Computed values

At the r2SCAN level, LaGaIrO6 (P-31c) shows an average Bader volume of La of 19.3 Å³, an average Bader volume of Ga of 7.0 Å³, an average Bader volume of Ir of 10.6 Å³ and an average Bader volume of O of 13.8 Å³.